Computed values

crystal; symmetry; theory; volume [Å³/atom]
hexagonal niobium zinc tin carbide Nb4ZnSnC2; P-6m2; r2SCAN+D3(BJ); 15.0